- tetragonal intermetallic FeIrCdPb (P4mm): SevenNet-l3i5 (machine-learned potential) modulus of rigidity (Hill average) 17.26 GPa, Young's modulus (Voigt–Reuss–Hill average) 49.54 GPa, elastic modulus C$_{11}$ 140.9 GPa, elastic modulus C$_{12}$ 126.3 GPa, elastic modulus C$_{13}$ 118.7 GPa, elastic modulus C$_{33}$ 136.3 GPa
- orthorhombic LaTiNO$_2$ (Pmma): DFT-r2SCAN conduction-band effective mass 0.51 m0
- HfZr2NbO8 (Pmm2), +2% biaxial strain in the (001) plane: DFT-PBEsol unit-cell edge length a 3.635 Å, b lattice parameter 3.636 Å, unit cell dimension c 10.13 Å, density ρ 7.217 g cm⁻³, avg. NN distance r$_{NN}$ 2.081 Å, minimum first-shell coordination distance d$_{min}$ of Hf 2.081 Å
- BiSbTe$_3$, sheet, +1.6% in-plane biaxial strain: DFT-PBEsol E$_{vac}$ − E$_{VBM}$ 5.24 eV
- triclinic aluminum tantalum oxide AlTaO$_4$ (P$\bar{1}$), ordered, space group P$\bar{1}$, 71% unlike pairs: DFT-PBE relative energy E$_{rel}$ (reference: C2/m ordering) 9.143 meV atom⁻¹
- wurtzite ZnS, starting prototype: wurtzite: r²SCAN+D4 E − E(R3m) 1.54 meV atom⁻¹
- trigonal MgHg$_2$S$_2$Se (P3m1): DFT (LDA) formation energy -0.64 eV/atom
- hexagonal intermetallic MgBi (P$\bar{6}$m2): DFT (LDA) mean atomic volume 26.5 Å³ per atom
- tetragonal intermetallic NdYAu$_2$Bi$_4$ (P4mm): MACE-MPA-0 (machine-learned potential) (remark: without LO-TO splitting) maximum zone-center phonon frequency (no LO-TO splitting) 115 cm^-1
- CuAu-ordered AlInAs2 (P-4m2), +2.4% biaxial strain in the (001) plane: DFT-PBEsol conduction-band effective mass 0.05 m0
- monoclinic palladium nickel germanide PdNiGe$_2$ (P2$_1$/m), biaxially strained by +4.5% in the (010) plane: DFT-PBE maximum first-shell Pd–neighbour separation r$_{max}$ 3.050 Å, ε$_{zz}$ (z normal to the (010) plane) -6.776 %
- cubic CsPbBr$_3$, -0.8% uniaxial strain parallel to [111]: PBE+D3(BJ) computed E$_g$^dir 1.524 eV
- Ti2Cr2AlN3 (P63mc): DFT-PBE formation energy -0.93 eV/atom
- Ge2STe (Pm), +2% biaxial strain in the (001) plane: DFT-PBEsol maximum first-shell Ge–neighbour separation r$_{max}$ 2.548 Å, ε$_{zz}$ (z normal to the (001) plane) -0.116 %
- monoclinic thallium copper oxide TlCu$_7$O$_4$ (C2/m): DFT-PBEsol formation energy -0.40 eV/atom
- monoclinic intermetallic Fe$_5$Pt$_2$Ni$_3$ (P2/m), under 8 GPa pressure: PET-OMat-S (machine-learned potential) mean atomic volume 11.3 Å³ per atom
- Ca3AsNbO7 (I4mm): PBE+D3(BJ) density ρ 4.097 g cm⁻³, avg. NN distance r$_{NN}$ 2.046 Å, unit-cell edge length a 3.986 Å, unit cell dimension c 20.41 Å, average distance from the Nb site to its 6 nearest neighbors 1.991 Å
- tetragonal palladium nickel silicide PdNiSi$_2$ (P4mm), under 1.5 GPa pressure: PET-MAD-S 1.6 (machine-learned potential) softest optical mode frequency at q = 0 (negative if unstable) 141.9 cm^-1
- trigonal lithium fluoride Li$_2$F (P$\bar{3}$m1): DFT-r2SCAN formation energy -1.99 eV/atom
- LaY2LuO6 (P3m1), +3% uniaxial strain along [0001]: DFT-PBE unit-cell edge length a 3.691 Å, unit cell dimension c 12.21 Å, density ρ 6.774 g cm⁻³, avg. NN distance r$_{NN}$ 2.302 Å, minimum first-shell coordination distance d$_{min}$ of La 2.283 Å, maximum first-shell La–neighbour separation r$_{max}$ 2.675 Å
- CsPbCl$_2$Br perovskite (P4/mmm), -2% uniaxial strain parallel to [100]: DFT-PBEsol (remark: without LO-TO splitting) maximum zone-center phonon frequency (no LO-TO splitting) 159 cm^-1
- tetragonal lanthanum aluminum oxide LaAlO$_3$ (I4/mcm), -1.5% uniaxial strain parallel to [001]: DFT-PBE (remark: without LO-TO splitting) maximum zone-center phonon frequency (no LO-TO splitting) 743 cm^-1
- monoclinic SiMo$_4$Ge$_7$ (Pm), biaxially strained by +0.5% in the (001) plane: DFT-PBEsol density of states within about 0.4 eV of the Fermi energy 0.140 states/eV per atom, strain energy 0.722 meV atom⁻¹, mean in-plane normal stress in the tension-positive convention 1.791 GPa
- InSn (P63/mmc), +1% biaxial strain in the (11-20) plane: MACE-MPA-0 (machine-learned potential) (remark: without LO-TO splitting) maximum zone-center phonon frequency (no LO-TO splitting) 117 cm^-1